{"formula": "substitutional Ru on the Ni site at the Σ5(310)[001] symmetric tilt grain boundary of CsCl-type NiAl", "case": "solute concentration per unit boundary area: 1.29 nm⁻²", "xc": "GGA-PBEsol", "remark": "not checked against measurements", "segregation energy from the same sort of site in bulk NiAl (negative if bound) (most stable site) [eV]": -0.36}